{"formula": "Ag8Ta3Nb4AsO24", "sg": "I4/mmm", "xc": "DFT-HSE06", "formation energy [eV/atom]": -1.81}
{"formula": "LiTi2O4", "sg": "P2/m", "xc": "r2SCAN+U", "bulk modulus [GPa]": 92}
{"formula": "BaNi3Si2", "sg": "P63/mmc", "xc": "DFT-PBEsol", "density [g/cm³]": 6.24, "energy above competing phases [meV/atom]": 43, "states at Fermi level [per eV per atom]": 0.64}
{"formula": "ScSeBr", "sg": "Pmmn", "xc": "DFT-HSE06", "calculated least direct gap [eV]": 2.38, "calculated band gap with spin-orbit coupling [eV]": 2.23}
{"formula": "Y5Ir2Au", "sg": "I4/mcm", "xc": "DFT-r2SCAN", "elongation of the equilibrium shape": 1, "flatness of the equilibrium shape": 1.29, "share of the equilibrium shape on its main form of face [%]": 22, "mean surface energy of the equilibrium shape [J/m²]": 1.11, "formation energy of a 5 nm particle [eV per atom]": -0.598, "sphericity of the equilibrium shape": 0.95}
{"formula": "ZrSnO3", "sg": "R-3", "case": "start: r²SCAN", "xc": "GW (G0W0 from r2SCAN)", "calculated band gap [eV]": 3.53}
{"formula": "Li24Mn3SnCl32", "sg": "I4/mmm", "xc": "r2SCAN+U", "bulk modulus [GPa]": 30}
{"formula": "Al4GeTe4", "sg": "I-4", "case": "neutral Te vacancy (V_Te), at the Te-rich extreme", "xc": "r2SCAN+rVV10", "formation energy [eV]": 3.30}